Computed values

ωB97M-V//ωB97X-D3(BJ) run on gas-phase dissociative ionization e⁻ + SiH3(vinyl) → SiH3 + C2H3⁺ + 2 e⁻ (remark: not checked against measurements) finished: thermochemical threshold at 0 K = 12.58 eV
PBE0-D3(BJ)//ωB97X-D3(BJ) run on neutral Cl loss channel in DEA to gaseous NClBr leaving NBr⁻ as a loosely bound complex (remark: not checked against measurements) finished: thermochemical threshold at 0 K = 1.04 eV
PBE0-D3(BJ)//ωB97X-D3(BJ) run on the gas-phase ion-pair formation e⁻ + MoCl2(NCMe) → MoCl(NCMe)⁺ + Cl⁻ + e⁻, NCMe: acetonitrile (remark: not checked against measurements) finished: thermochemical threshold at 0 K = 7.51 eV
r2SCAN-D4//ωB97X-D3(BJ) run on gas-phase dissociative ionization e⁻ + LiMe → Li⁺ + CH3 + 2 e⁻ (remark: not checked against measurements) finished: thermochemical threshold at 0 K = 7.16 eV
CCSD(T)//ωB97X-D3(BJ) run on gas-phase dissociative ionization e⁻ + dmbd → CH3C(CH2)CCH2⁺ + CH3 + 2 e⁻, parent molecule: 2,3-dimethyl-1,3-butadiene finished: thermochemical threshold at 0 K = 11.23 eV
B2GP-PLYP-D3(BJ)//ωB97X-D3(BJ) run on gas-phase dissociative ionization e⁻ + Hf(MeCp)(NMe2)2 → Hf(MeCp)(NMe2)⁺ (rearranged) + NMe2 + 2 e⁻ (remark: not checked against measurements) finished: thermochemical threshold at 0 K = 9.36 eV
r2SCAN-D4//ωB97X-D3(BJ) run on the gas-phase dissociative ionization e⁻ + HfF(NH3) → Hf(NH3) + F⁺ + 2 e⁻ (remark: not checked against measurements) finished: thermochemical threshold at 0 K = 24.70 eV
ωB97M-V//ωB97X-D3(BJ) run on the gas-phase dissociative electron attachment e⁻ + Sn(OH)(acac) → Sn(OH) + acac⁻, acac: acetylacetonato (remark: not checked against measurements) finished: thermochemical threshold at 0 K = 1.20 eV
ωB97M-V//ωB97X-D3(BJ) run on gas-phase dissociative ionization e⁻ + InMe2Br → InMeBr⁺ + CH3 + 2 e⁻ (remark: not checked against measurements) finished: thermochemical threshold at 0 K = 9.50 eV
PBE0-D3(BJ)//ωB97X-D3(BJ) run on the gas-phase dissociative electron attachment e⁻ + GaH(OiPr) → GaH⁻ + OiPr (remark: not checked against measurements) finished: thermochemical threshold at 0 K = 2.14 eV
B2GP-PLYP-D3(BJ)//ωB97X-D3(BJ) run on Ta(SiH3)F3⁺ formation from gas-phase Ta(SiH3)F4 (e⁻ + Ta(SiH3)F4 → Ta(SiH3)F3⁺ + F + 2e⁻) (remark: not checked against measurements) finished: thermochemical threshold at 0 K = 13.20 eV
ωB97M-V//ωB97X-D3(BJ) run on the gas-phase dissociative ionization e⁻ + NbCl5(AsH3) → NbCl5⁺ + AsH3 + 2 e⁻ (remark: not checked against measurements) finished: thermochemical threshold at 0 K = 10.61 eV
CCSD(T)//ωB97X-D3(BJ) run on the gas-phase dissociative ionization e⁻ + SiCpMe2 → SiMe2⁺ + Cp + 2 e⁻ (remark: not checked against measurements) finished: thermochemical threshold at 0 K = 9.87 eV
ωB97M-V//ωB97X-D3(BJ) run on gas-phase ion-pair formation e⁻ + InMe3(thf) → InMe3⁻ + THF⁺ + e⁻, thf: tetrahydrofuran (remark: not checked against measurements) finished: thermochemical threshold at 0 K = 9.62 eV
r2SCAN-D4//ωB97X-D3(BJ) run on gas-phase ion-pair formation e⁻ + ZnEt(NEtMe) → Zn(NEtMe)⁻ + C2H5⁺ + e⁻ (remark: not checked against measurements) finished: thermochemical threshold at 0 K = 9.74 eV
ωB97M-V//ωB97X-D3(BJ) run on the gas-phase dissociative electron attachment e⁻ + FeBr2 → FeBr⁻ + Br (remark: not checked against measurements) finished: thermochemical threshold at 0 K = 2.30 eV
r2SCAN-D4//ωB97X-D3(BJ) run on gas-phase ion-pair formation e⁻ + Ru(Me-amd) → Ru⁺ + Me-amd⁻ + e⁻, Me-amd: N,N'-dimethylacetamidinato (remark: not checked against measurements; a ground state's spin is unsure; an atom's spin-orbit lowering may be too small) finished: thermochemical threshold at 0 K = 8.65 eV
PBE0-D3(BJ)//ωB97X-D3(BJ) run on LaF2⁺ formation from gas-phase LaF3 (e⁻ + LaF3 → LaF2⁺ + F + 2e⁻) (remark: not checked against measurements) finished: thermochemical threshold at 0 K = 12.20 eV
PBE0-D3(BJ)//ωB97X-D3(BJ) run on SnCl4⁻ + H2O⁺ ion-pair channel of gas-phase SnCl4(OH2) under electron impact (remark: not checked against measurements) finished: thermochemical threshold at 0 K = 10.16 eV
B2GP-PLYP-D3(BJ)//ωB97X-D3(BJ) run on dissociative (e, 2e) ionization of an isolated InO(OH) molecule into free OH and the loosely bound complex InO⁺ (remark: not checked against measurements) finished: thermochemical threshold at 0 K = 11.90 eV
r2SCAN-D4//ωB97X-D3(BJ) run on gas-phase dissociative electron attachment e⁻ + Si(O)MeF → SiMeF + O⁻ (remark: not checked against measurements) finished: thermochemical threshold at 0 K = 4.90 eV
r2SCAN-D4//ωB97X-D3(BJ) run on gas-phase dissociative electron attachment e⁻ + Rh(CO)(PMe3) → Rh(CO)⁻ + PMe3 (remark: not checked against measurements) finished: thermochemical threshold at 0 K = 0.51 eV
ωB97M-V//ωB97X-D3(BJ) run on gas-phase DEA channel SnF(OH) + e⁻ → SnF + OH⁻ (remark: not checked against measurements) finished: thermochemical threshold at 0 K = 2.40 eV
CCSD(T)//ωB97X-D3(BJ) run on the gas-phase dissociative ionization e⁻ + AuMe(N2) → AuMe⁺ + N2 + 2 e⁻ (remark: not checked against measurements) finished: thermochemical threshold at 0 K = 10.04 eV